DFT (r2SCAN) run on LaScPd2InGa (P2/m), 1 + 1 superlattice finished: ρ_calc = 7.558 g cm⁻³, mean nearest-neighbor separation = 2.774 Å, a-axis length = 7.028 Å, lattice parameter b = 4.582 Å, cell length c = 7.932 Å, β (conventional cell) = 90.57 deg
DFT (r2SCAN) run on tantalum disilicide (Fddd, orthorhombic) finished: ρ_calc = 9.017 g cm⁻³, mean nearest-neighbor separation = 2.532 Å, a-axis length = 4.768 Å, lattice parameter b = 8.512 Å, cell length c = 8.608 Å, average distance d_avg from Ta to the 10 nearest atoms = 2.719 Å; vs lab value: TaSi2 (C40, P6222): density = 9.1 g/cm³
DFT (PBEsol) run on ordered HfTiTe1.5Se1.5 (P-1, triclinic), 2 + 2 superlattice finished: ρ_calc = 7.764 g cm⁻³, mean nearest-neighbor separation = 2.631 Å, a-axis length = 6.674 Å, lattice parameter b = 7.435 Å, cell length c = 9.536 Å, average distance d_avg from Te to the 3 nearest atoms = 2.801 Å
DFT (r2SCAN) run on titania (I4_1/amd, tetragonal) finished: ρ_calc = 1.816 g cm⁻³, mean nearest-neighbor separation = 1.810 Å, a-axis length = 5.913 Å, cell length c = 8.355 Å, average distance d_avg from Ti to the 4 nearest atoms = 1.810 Å; vs lab value: a = 5.36, c = 9.53 Å (anatase, C-centred cell with 8 formula units); TiO2 (α): density = 4.14 g/cm³
DFT (r2SCAN) run on NaLiTiCrSe4 (P2/m), 1 + 1 superlattice finished: ρ_calc = 4.629 g cm⁻³, mean nearest-neighbor separation = 2.641 Å, a-axis length = 6.526 Å, lattice parameter b = 3.746 Å, cell length c = 6.885 Å, β (conventional cell) = 108.2 deg
DFT (PBEsol) run on BaCaMgSr (Pmm2, orthorhombic), 3 + 3 superlattice finished: ρ_calc = 2.818 g cm⁻³, mean nearest-neighbor separation = 3.642 Å, a-axis length = 4.261 Å, lattice parameter b = 12.60 Å, cell length c = 9.525 Å, average distance d_avg from Ca to the 13 nearest atoms = 4.028 Å
DFT (r2SCAN) run on Al4IrLu2Ni (Amm2, orthorhombic), 1 + 1 superlattice finished: ρ_calc = 8.401 g cm⁻³, mean nearest-neighbor separation = 2.551 Å, a-axis length = 6.938 Å, lattice parameter b = 4.070 Å, cell length c = 9.923 Å, average distance d_avg from Ni to the 9 nearest atoms = 2.627 Å
DFT (r2SCAN) run on As2CuLaNaNi (P-6m2, hexagonal), 2 + 2 superlattice finished: ρ_calc = 5.913 g cm⁻³, mean nearest-neighbor separation = 2.602 Å, a-axis length = 4.096 Å, cell length c = 16.78 Å, average distance d_avg from Na to the 12 nearest atoms = 3.150 Å, average distance d_avg from La to the 12 nearest atoms = 3.174 Å
DFT (r2SCAN) run on Al5Cu (P4/mmm, tetragonal) finished: ρ_calc = 3.667 g cm⁻³, mean nearest-neighbor separation = 2.694 Å, a-axis length = 2.818 Å, cell length c = 11.31 Å, average distance d_avg from Cu to the 12 nearest atoms = 2.665 Å
DFT (r2SCAN) run on AgAu (Pm-3m), 1 + 1 superlattice finished: ρ_calc = 14.37 g cm⁻³, mean nearest-neighbor separation = 2.839 Å, a-axis length = 3.278 Å, average distance d_avg from Au to the 8 nearest atoms = 2.839 Å, average distance d_avg from Ag to the 8 nearest atoms = 2.839 Å
DFT (PBEsol) run on Hf4MnFeIr2 (P4/mmm), 1 + 1 superlattice finished: ρ_calc = 15.62 g cm⁻³, mean nearest-neighbor separation = 2.753 Å, a-axis length = 4.497 Å, cell length c = 6.357 Å, average distance d_avg from Fe to the 8 nearest atoms = 2.752 Å, average distance d_avg from Mn to the 8 nearest atoms = 2.755 Å
r2SCAN+rVV10 run on BrGeI (P3m1, trigonal), 3 + 3 superlattice finished: ρ_calc = 4.790 g cm⁻³, mean nearest-neighbor separation = 2.900 Å, a-axis length = 4.121 Å, cell length c = 19.76 Å, average distance d_avg from I to the 3 nearest atoms = 2.982 Å, average distance d_avg from Br to the 3 nearest atoms = 2.836 Å